Simulation summary

We ran r²SCAN on the N_O–Ga_Hf complex in ZrHfO4 in Pc (polar orthorhombic phase, Hf and Zr in alternate (001) planes, charge +3, at a 3-fold site of O, C1 symmetry, atom: the defect's N, with 2 O and 1 Ga as neighbours) (remark: further local modes may be missing) and found that its Einstein frequency along the stiffest axis (all other atoms fixed) is 986 cm⁻¹, its second-highest vibrational wavenumber from the single-atom partial Hessian (all other atoms frozen) is 797 cm⁻¹ and its lowest principal Einstein frequency of the atom with the rest of the lattice held fixed is 368 cm⁻¹.

We ran r²SCAN on B on Si's site next to B on Si's site in 4H-SiC in P63mc (4H polytype, charge 0, C1 symmetry, atom: the defect's B with the shorter distance to its nearest C, with 4 C as neighbours) and found that its Einstein frequency along the stiffest axis (all other atoms fixed) is 773 cm⁻¹, its second-highest vibrational wavenumber from the single-atom partial Hessian (all other atoms frozen) is 658 cm⁻¹ and its lowest principal Einstein frequency of the atom with the rest of the lattice held fixed is 444 cm⁻¹.

We ran r²SCAN on the N_Ge–C_Ge complex in Ge (at the measured lattice, charge 0, C3v symmetry, atom: the defect's N, with 3 Ge as neighbours) (remark: the cell may be too small) and found that its Einstein frequency along the stiffest axis (all other atoms fixed) is 538 cm⁻¹, its second-highest vibrational wavenumber from the single-atom partial Hessian (all other atoms frozen) is 537 cm⁻¹ and its lowest principal Einstein frequency of the atom with the rest of the lattice held fixed is 246 cm⁻¹.

We ran r²SCAN on N_O in bixbyite Y2O3 (charge +4, C1 symmetry, atom: the defect's N, with 2 O and 4 Y as neighbours) and found that its Einstein frequency along the stiffest axis (all other atoms fixed) is 868 cm⁻¹, its second-highest vibrational wavenumber from the single-atom partial Hessian (all other atoms frozen) is 726 cm⁻¹ and its lowest principal Einstein frequency of the atom with the rest of the lattice held fixed is 205 cm⁻¹.

When the N_P–Cd_In complex in InP (charge -1, C3v symmetry, atom: the defect's N, with 3 In and 1 Cd as neighbours) is calculated with r²SCAN, the Einstein frequency along the stiffest axis (all other atoms fixed) is 465 cm⁻¹, the second-highest vibrational wavenumber from the single-atom partial Hessian (all other atoms frozen) is 465 cm⁻¹ and the lowest principal Einstein frequency of the atom with the rest of the lattice held fixed is 381 cm⁻¹.

When the P_Se–N_Se complex in 2H-WSe2 (2H polytype, at the measured lattice, charge 0, C1 symmetry, atom: the defect's N, with 3 W as neighbours) is calculated with r²SCAN, the Einstein frequency along the stiffest axis (all other atoms fixed) is 599 cm⁻¹, the second-highest vibrational wavenumber from the single-atom partial Hessian (all other atoms frozen) is 582 cm⁻¹ and the lowest principal Einstein frequency of the atom with the rest of the lattice held fixed is 557 cm⁻¹.

When O_N in AlN (charge -1, Cs symmetry, atom: the defect's O, with 3 Al as neighbours) is calculated with RPBE at r2SCAN's lattice, the Einstein frequency along the stiffest axis (all other atoms fixed) is 684 cm⁻¹.

When the Mg_Ga–B_Ga complex in GaAs (charge -1, Cs symmetry, atom: the defect's Mg, with 4 As as neighbours) is calculated with r²SCAN, the Einstein frequency along the stiffest axis (all other atoms fixed) is 295 cm⁻¹, the second-highest vibrational wavenumber from the single-atom partial Hessian (all other atoms frozen) is 294 cm⁻¹ and the lowest principal Einstein frequency of the atom with the rest of the lattice held fixed is 283 cm⁻¹.

When N on O's site in Si2N2O in Cmc21 (charge +1, Cs symmetry, atom: the defect's N, with 2 Si as neighbours) is calculated with HSE06 at r2SCAN's lattice, the Einstein frequency along the stiffest axis (all other atoms fixed) is 828 cm⁻¹.

We ran r²SCAN on the S_O–N_O complex in ZnO (charge -1, C1 symmetry, atom: the defect's N, with 4 Zn as neighbours) and found that its Einstein frequency along the stiffest axis (all other atoms fixed) is 628 cm⁻¹, its second-highest vibrational wavenumber from the single-atom partial Hessian (all other atoms frozen) is 599 cm⁻¹ and its lowest principal Einstein frequency of the atom with the rest of the lattice held fixed is 590 cm⁻¹.

We ran r²SCAN on Na_Ga in GaN (charge 0, Cs but nearly C3v symmetry, atom: the defect's Na, with 4 N as neighbours) (remark: a nearby empty level may soften the modes too much) and found that its Einstein frequency along the stiffest axis (all other atoms fixed) is 304 cm⁻¹, its second-highest vibrational wavenumber from the single-atom partial Hessian (all other atoms frozen) is 284 cm⁻¹ and its lowest principal Einstein frequency of the atom with the rest of the lattice held fixed is 280 cm⁻¹.

When Al on Ge's site next to P on Ge's site in alpha-quartz GeO2 in P3121 (charge 0, C1 symmetry, atom: the defect's Al, with 4 O as neighbours) is calculated with r²SCAN, the Einstein frequency along the stiffest axis (all other atoms fixed) is 583 cm⁻¹, the second-highest vibrational wavenumber from the single-atom partial Hessian (all other atoms frozen) is 544 cm⁻¹ and the lowest principal Einstein frequency of the atom with the rest of the lattice held fixed is 464 cm⁻¹.

When the H_i–Y_Ca complex in fluorite CaF2 (charge 0, C4v symmetry, atom: the defect's H, with 1 Y, 8 F and 3 Ca as neighbours) is calculated with r²SCAN, the Einstein frequency along the stiffest axis (all other atoms fixed) is 1058 cm⁻¹, the second-highest vibrational wavenumber from the single-atom partial Hessian (all other atoms frozen) is 997 cm⁻¹ and the lowest principal Einstein frequency of the atom with the rest of the lattice held fixed is 986 cm⁻¹.

We ran r²SCAN on the H_i–Cl_Se complex in ZnSe (charge 0, C2v symmetry, atom: the defect's Cl, with 4 Zn and 1 H as neighbours) and found that its Einstein frequency along the stiffest axis (all other atoms fixed) is 226 cm⁻¹, its second-highest vibrational wavenumber from the single-atom partial Hessian (all other atoms frozen) is 196 cm⁻¹ and its lowest principal Einstein frequency of the atom with the rest of the lattice held fixed is 93 cm⁻¹.

We ran r²SCAN on the H_i–H_i complex in GaSb (charge 0, C1 but nearly Cs symmetry, atom: the other of the defect's two H, with 1 H as neighbours) and found that its Einstein frequency along the stiffest axis (all other atoms fixed) is 2941 cm⁻¹, its second-highest vibrational wavenumber from the single-atom partial Hessian (all other atoms frozen) is 461 cm⁻¹ and its lowest principal Einstein frequency of the atom with the rest of the lattice held fixed is 395 cm⁻¹.

We ran r²SCAN on the N_O–Mg_In complex in bixbyite In2O3 in Ia-3 (charge +2, C1 symmetry, atom: the defect's N, with 1 O, 1 Mg and 2 In as neighbours) and found that its Einstein frequency along the stiffest axis (all other atoms fixed) is 1036 cm⁻¹, its second-highest vibrational wavenumber from the single-atom partial Hessian (all other atoms frozen) is 295 cm⁻¹ and its lowest principal Einstein frequency of the atom with the rest of the lattice held fixed is 235 cm⁻¹.